First-principles data

Crystal  Space group  Case  Theory  Remark  Result
Zn2Mg2SeTe3  R3m  +2% uniaxial strain along [11-20]  DFT-HSE06  -  avg. transverse strain ε_T -0.602 %
AlGaO3  R3m, No. 160  at 0.5 GPa  r2SCAN+D3(BJ)  doubtful: it relaxed to a cell whose proportions differ from the given one's by over 8%  volume per atom 10 Å3/atom
CaCuTeF  P4/nmm  -1.5% biaxial strain in the (001) plane  LAK  -  volume per atom 19 Å3/atom
WO3  P-421m, No. 113  -1.5% biaxial strain in the (100) plane  TM  -  mean in-plane normal stress in the tension-positive convention -0.614 GPa